Crystal	Space group	Functional	Remark	Formation energy referenced to the Pm-3m phases of NiAl and NiMn [meV/atom]
intermetallic Ni2MnAl	P4/mmm	DFT (PBEsol)	doubtful: the cell and its end members may not have kept one structure	-33.52